DFT results

Within PBE0-D3(BJ)/SMD//B3LYP-D4, the aqueous cleavage of the Si-N bond of Si(NH2)2F-NHSiH3 (a cluster model of silicon nitride) by acetic acid (3 extra explicit H2O, [etchant] = 1 M, associative pathway) (remark: this method missed its lab check) is found to have a Gibbs energy of the reactant complex relative to the separated reactants (25 °C) of 17.4 kJ/mol, a Gibbs energy of the first transition state relative to the separated reactants (Si-O forms, 25 °C) of 32.0 kJ/mol, a Gibbs energy of the first intermediate relative to the separated reactants (adduct, 25 °C) of -1.2 kJ/mol, a Gibbs energy of the second intermediate relative to the separated reactants (adduct, 25 °C) of -22.8 kJ/mol, a Gibbs energy of the third transition state relative to the separated reactants (2 H transfers, 25 °C) of -17.7 kJ/mol and a Gibbs energy of the third intermediate relative to the separated reactants (adduct, 25 °C) of -37.6 kJ/mol. the aqueous cleavage of the Si-O bond of Si(CH3)3-OH (a cluster model of a low-k organosilicate) by H3PO4 (3 further explicit waters, etchant at 1 mol/L, direct path with no adduct) was studied in ωB97M-V/C-PCM//B3LYP-D4 (remark: this method missed its lab check), where its Gibbs energy of the reactant complex relative to the separated reactants (25 °C) equals 21.7 kJ/mol and its Gibbs energy of the product complex relative to the separated reactants (25 °C) equals 1.3 kJ/mol. the aqueous cleavage of the Si-Si bond of SiH(OSiH3)(SiH3)-SiH3 (a cluster model of silicon's native oxide) by OH⁻ (3 further explicit waters, etchant at 1 mol/L, associative path) was studied in DLPNO-CCSD(T)/CBS//B3LYP-D4 plus ωB97M-V/SMD solvation (remark: this method missed its lab check), where its Gibbs energy of the reactant complex relative to the separated reactants (25 °C) equals 35.6 kJ/mol, its Gibbs energy of the first intermediate relative to the separated reactants (adduct, 25 °C) equals 13.5 kJ/mol, its Gibbs energy of the second transition state relative to the separated reactants (Si-Si breaks, 25 °C) equals 22.0 kJ/mol, its Gibbs energy of the second intermediate relative to the separated reactants (with the bond broken and a new group on the center, 25 °C) equals 7.7 kJ/mol, its Gibbs energy of the third transition state relative to the separated reactants (H transfer, 25 °C) equals 9.8 kJ/mol and its Gibbs energy of the product complex relative to the separated reactants (25 °C) equals -100.9 kJ/mol. aq. H₂O₂ oxidation of SiH(SiH₃)₂-GeH₃ (Si-Ge bond, SiGe cluster model) (3 extra explicit H2O, [etchant] = 1 M, multistep oxidation pathway) was studied in ωB97M-V/C-PCM//B3LYP-D4 (remark: this method missed its lab check), where its Gibbs energy of the reactant complex relative to the separated reactants (25 °C) equals 44.9 kJ/mol, its Gibbs energy of the intermediate relative to the separated reactants (adduct, 25 °C) equals 112.6 kJ/mol, its Gibbs energy of the second transition state relative to the separated reactants (Ge-O forms, Si-Ge breaks, O-O breaks and 2 H transfers, 25 °C) equals 144.6 kJ/mol and its Gibbs energy of the product complex relative to the separated reactants (25 °C) equals -371.4 kJ/mol. Within PBE0-D3(BJ)/SMD//B3LYP-D4, Si–O bond cleavage in Si(OSiH₃)₃-OSiH₃ (a cluster model of SiO₂) by HF in aqueous solution (3 extra explicit H2O, [etchant] = 1 M, associative pathway) (remark: this method missed its lab check) is found to have a Gibbs energy of the reactant complex relative to the separated reactants (25 °C) of 34.1 kJ/mol, a Gibbs energy of the first transition state relative to the separated reactants (Si-F forms and H transfer, 25 °C) of 71.8 kJ/mol, a Gibbs energy of the first intermediate relative to the separated reactants (adduct, 25 °C) of 67.0 kJ/mol, a Gibbs energy of the second intermediate relative to the separated reactants (adduct, 25 °C) of 57.4 kJ/mol and a Gibbs energy of the product complex relative to the separated reactants (25 °C) of 33.9 kJ/mol. the oxidation of the Ge-Ge bond in the SiGe cluster model Ge(GeH₃)(SiH₃)(OH)-GeH₃ by aqueous H₂O₂ (3 extra explicit H2O, [etchant] = 1 M, multistep oxidation pathway) was studied in PBE0-D3(BJ)/SMD//B3LYP-D4 (remark: this method missed its lab check), where its Gibbs energy of the reactant complex relative to the separated reactants (25 °C) equals 16.7 kJ/mol, its Gibbs energy of the intermediate relative to the separated reactants (adduct, 25 °C) equals 110.6 kJ/mol, its Gibbs energy of the second transition state relative to the separated reactants (Ge-O forms, Ge-Ge breaks, O-O breaks and H transfer, 25 °C) equals 134.5 kJ/mol and its Gibbs energy of the product complex relative to the separated reactants (25 °C) equals -335.8 kJ/mol. Within LC-ωPBE-D3(BJ)/SMD//B3LYP-D4, F⁻-induced Si–Si bond scission in the silicon model cluster Si(SiH₃)F₂–SiH₃ in water (3 extra explicit H2O, [etchant] = 1 M, associative pathway) (remark: this method missed its lab check) is found to have a Gibbs energy of the reactant complex relative to the separated reactants (25 °C) of 33.3 kJ/mol, a Gibbs energy of the first intermediate relative to the separated reactants (adduct, 25 °C) of -1.6 kJ/mol, a Gibbs energy of the second intermediate relative to the separated reactants (with the bond broken and a new group on the center, 25 °C) of 70.5 kJ/mol, a Gibbs energy of the third transition state relative to the separated reactants (Si-O forms and H transfer, 25 °C) of 72.6 kJ/mol and a Gibbs energy of the product complex relative to the separated reactants (25 °C) of -110.4 kJ/mol. Within r2SCAN-D4/SMD//B3LYP-D4, the aqueous oxidation of the Si-Si bond of SiH(GeH3)(SiH3)-SiH3 (a cluster model of SiGe) by peracetic acid (3 additional explicit water molecules, 1 M etchant, single-step oxidation) (remark: this method missed its lab check) is found to have a Gibbs energy of the reactant complex relative to the separated reactants (25 °C) of 24.6 kJ/mol, a Gibbs energy of the transition state relative to the separated reactants (2 Si-O bonds form, Si-Si breaks, O-O breaks and 4 H transfers, 25 °C) of 73.5 kJ/mol and a Gibbs energy of the product complex relative to the separated reactants (25 °C) of -437.7 kJ/mol. Within r2SCAN-D4/SMD//B3LYP-D4, the aqueous cleavage of the Hf-N bond of Hf(NH2)3-NHHf(NH2)3 (a cluster model of a nitrogen-rich nitride of Hf) by HCl (explicit solvation by 3 extra waters, 1 molar etchant in preassociated form, bond from metal to entering group formed first) (remark: this method missed its lab check; includes the metal's uptake of water; the metal may hold too few waters; forms with a further bridge, which can be much lower, were left out) is found to have a Gibbs energy of the reactant complex relative to the separated reactants (25 °C) of -421.5 kJ/mol, a Gibbs energy of the intermediate relative to the separated reactants (with the bond whole and a new group other than water on the metal, 25 °C) of -445.8 kJ/mol and a Gibbs energy of the product complex relative to the separated reactants (25 °C) of -402.8 kJ/mol. Within ωB97M-V/SMD//B3LYP-D4, the aqueous cleavage of the Si-H bond of Si-H at a corner of a ten-atom cage cut from silicon and capped with H, as on a (111) face (a cluster model of silicon) by OH⁻ (3 extra explicit H2O, [etchant] = 1 M, associative pathway) (remark: this method missed its lab check) is found to have a Gibbs energy of the reactant complex relative to the separated reactants (25 °C) of 29.8 kJ/mol, a Gibbs energy of the first transition state relative to the separated reactants (Si-O forms, 25 °C) of 60.0 kJ/mol, a Gibbs energy of the intermediate relative to the separated reactants (adduct, 25 °C) of 27.6 kJ/mol, a Gibbs energy of the second transition state relative to the separated reactants (Si-H breaks and 2 H transfers, 25 °C) of 98.5 kJ/mol and a Gibbs energy of the product complex relative to the separated reactants (25 °C) of -56.7 kJ/mol. Within r2SCAN-D4/SMD//B3LYP-D4, Sn–O bond cleavage in Sn(OH)₃-OSn(OH)₃ (a cluster model of SnO₂) by OH⁻ in aqueous solution (6 extra explicit H2O, [etchant] = 1 M, hydrolysis pathway) (remark: this method missed its lab check; includes the metal's uptake of water; the metal may hold too few waters; forms with a further bridge, which can be much lower, were left out) is found to have a Gibbs energy of the reactant complex relative to the separated reactants (25 °C) of -172.4 kJ/mol and a Gibbs energy of the product complex relative to the separated reactants (25 °C) of -136.3 kJ/mol. Within r2SCAN-D4/SMD//B3LYP-D4, Sn–O bond cleavage in Sn(OH)₃-OSn(OH)₃ (a cluster model of SnO₂) by HF in aqueous solution (1 further explicit water, etchant at 1 mol/L, a path on which the metal first binds the new group) (remark: this method missed its lab check; includes the metal's uptake of water; the metal may hold too few waters; forms with a further bridge, which can be much lower, were left out) is found to have a Gibbs energy of the reactant complex relative to the separated reactants (25 °C) of -14.5 kJ/mol, a Gibbs energy of the first transition state relative to the separated reactants (Sn-F forms and H transfer, 25 °C) of -9.0 kJ/mol, a Gibbs energy of the intermediate relative to the separated reactants (with the bond whole and a new group other than water on the metal, 25 °C) of -69.6 kJ/mol, a Gibbs energy of the second transition state relative to the separated reactants (Sn-O breaks, 25 °C) of -15.3 kJ/mol and a Gibbs energy of the product complex relative to the separated reactants (25 °C) of -16.9 kJ/mol. Within LC-ωPBE-D3(BJ)/SMD//B3LYP-D4, the aqueous cleavage of the Al-O bond of [Al(OH)3-OSi(OH)3]⁻ (a cluster model of a silicate of Al) by water (hydrolysis in pure water, 3 additional explicit water molecules) (remark: this method missed its lab check; includes the metal's uptake of water; the metal may hold too few waters; forms with a further bridge, which can be much lower, were left out) is found to have a Gibbs energy of the reactant complex relative to the separated reactants (25 °C) of 0.6 kJ/mol, a Gibbs energy of the transition state relative to the separated reactants (Al-O breaks and 2 H transfers, 25 °C) of 67.4 kJ/mol and a Gibbs energy of the product complex relative to the separated reactants (25 °C) of 18.5 kJ/mol. Within ωB97M-V/SMD//B3LYP-D4, the aqueous reaction of HF with Si(NH₂)(OH)₂–N(SiH₃)₂ (a molecular model of silicon nitride) to cleave the Si–N linkage (3 extra explicit H2O, [etchant] = 1 M, associative pathway) (remark: this method missed its lab check) is found to have a Gibbs energy of the reactant complex relative to the separated reactants (25 °C) of 1.9 kJ/mol, a Gibbs energy of the first transition state relative to the separated reactants (Si-F forms, 25 °C) of 22.0 kJ/mol, a Gibbs energy of the first intermediate relative to the separated reactants (adduct, 25 °C) of -32.2 kJ/mol, a Gibbs energy of the second intermediate relative to the separated reactants (adduct, 25 °C) of 43.8 kJ/mol, a Gibbs energy of the third intermediate relative to the separated reactants (adduct, 25 °C) of 20.1 kJ/mol and a Gibbs energy of the fourth transition state relative to the separated reactants (Si-N breaks, 25 °C) of 20.1 kJ/mol. Within LC-ωPBE-D3(BJ)/SMD//B3LYP-D4, the aqueous cleavage of the Zr-O bond of ZrF3-OZr(OH)3 (a cluster model of ZrO2) by H2O2 (keeping its O-O bond) (3 further explicit waters, etchant at 1 mol/L, a path on which the metal first binds the new group) (remark: this method missed its lab check; includes the metal's uptake of water; the metal may hold too few waters; forms with a further bridge, which can be much lower, were left out) is found to have a Gibbs energy of the reactant complex relative to the separated reactants (25 °C) of -58.7 kJ/mol, a Gibbs energy of the first transition state relative to the separated reactants (Zr-O forms, 25 °C) of -29.6 kJ/mol, a Gibbs energy of the first intermediate relative to the separated reactants (with the bond whole and a new group other than water on the metal, 25 °C) of -59.9 kJ/mol, a Gibbs energy of the second transition state relative to the separated reactants (H transfer, 25 °C) of -59.1 kJ/mol, a Gibbs energy of the second intermediate relative to the separated reactants (with the bond whole and a new group other than water on the metal, 25 °C) of -91.3 kJ/mol and a Gibbs energy of the third intermediate relative to the separated reactants (with the bond whole and a new group other than water on the metal, 25 °C) of -94.8 kJ/mol. the reaction of the F⁻ anion with the silicon nitride model compound Si(OH)₂F-NHSiH₃ to break the Si–N bond under aqueous conditions (3 extra explicit H2O, [etchant] = 1 M, associative pathway) was studied in DLPNO-CCSD(T)/CBS//B3LYP-D4 plus ωB97M-V/SMD solvation (remark: this method missed its lab check), where its Gibbs energy of the reactant complex relative to the separated reactants (25 °C) equals 18.1 kJ/mol, its Gibbs energy of the first transition state relative to the separated reactants (Si-F forms, 25 °C) equals 28.0 kJ/mol, its Gibbs energy of the first intermediate relative to the separated reactants (adduct, 25 °C) equals 0.2 kJ/mol, its Gibbs energy of the second transition state relative to the separated reactants (H transfer, 25 °C) equals 62.0 kJ/mol, its Gibbs energy of the second intermediate relative to the separated reactants (adduct, 25 °C) equals 54.6 kJ/mol and its Gibbs energy of the third intermediate relative to the separated reactants (adduct, 25 °C) equals 33.4 kJ/mol.